Computed values

Crystal; Space group; Theory; Nearest-neighbour spacing d(Co–Co) [Å]; Minimum Ta–Co interatomic distance [Å]; Minimum Nb–Co interatomic distance [Å]
TaNbCo; Fmmm, No. 69; r2SCAN; 2.49; 2.58; 2.62